Simulation summary

According to DFT (LDA), ZnAlAsTe (R3m) has a formation energy of -0.39 eV per atom.
At the DFT-PBEsol level, SrLiAs (P63/mmc) shows an elastic constant C13 of 22.89 GPa, an elastic constant C33 of 64.51 GPa, an elastic constant C44 of 37.27 GPa, a Poisson's ratio (Hill average) of 0.173, a longitudinal speed of sound in a polycrystal of 4.716 km/s and a transverse speed of sound in a polycrystal of 2.964 km/s.